Simulation summary

Q: What does HSE06-D3(BJ)//r2SCAN+rVV10 give for the etch step (*O)SnF3 + HF(g) + H2O(g) → *OH + H2O(g) + SnF4(g) (HF breaking the last Sn-O back bond, with H2O as the proton's relay; once the site has reacted with 2 HF; Sn in place of the reacting Si atom; the site also has a dative bond to *OH) on low-cristobalite SiO2(101) carrying 4.9 single silanol (≡Si–OH) sites per nm² (simulation box with 1.63 nm² in-plane area) (remark: not checked against measurements; other bonds change too)?
A: The net energy change from isolated reactants to isolated products is 1.11 eV and the energy change on forming the adsorbed products from the separated reactants is -1.01 eV.

Q: What does r2SCAN on HSE06 geometries give for a Sn(In)-V(In) pair in InGaZnO4 (indium gallium zinc oxide) (P2/m) (Ga and Zn ordered in rows, charge -1, spin 1/2, on the In site with 6 O at a mean 2.19 Å and the In site with 6 O at a mean 2.19 Å, about C1 symmetry, nucleus: O with 1 Zn at 2.02 Å and 2 In at 2.23 Å, with the most spin) (remark: in a test radical the isotropic part was over 25% off the all-electron value)?
A: The isotropic part of the ¹⁷O hyperfine tensor is -93.3 MHz and the axial component of the ¹⁷O hyperfine tensor, (A∥ − A_iso)/2 is -117 MHz.

Q: What does PBEsol give for Y-doped wurtzite AlN with Y on 8.33% of cation sites ((0001)-oriented film at -3% biaxial strain, single Al44Y4N48 special quasirandom structure, monodomain) (remark: the same calculation in r2SCAN+rVV10 missed its lab check)?
A: The effective thin-film piezoelectric coefficient d33,f (substrate-clamped, along the surface normal) is 3.18 pm/V.

Q: What does r2SCAN ΔSCF give for Se on Si's site next to interstitial O in diamond cubic Si (Fd-3m) (charge +2, atom: Se with 4 Si at 2.43 to 2.53 Å and 1 O at 2.92 Å, part of the defect) (remark: such values missed their lab check, which had only other elements; one k-point can split like atoms by about 0.3 eV; less sure, as charge may have moved towards the hole)?
A: The Se 3d core-level shift with respect to Se_Si in the 0 charge state is 1.26 eV and the final-state contribution to the Se 3d core-level shift relative to Se on the Si site in charge state 0 is 0.16 eV.